Computed values

| formula | symmetry | method | refractive index at 589 nm (across c) | refractive index at 589 nm (along c) |
|---|---|---|---|---|
| TlMgNpBr6 | #163 | r2SCAN+rVV10 shifted to the HSE06 gap | 1.87 | 1.83 |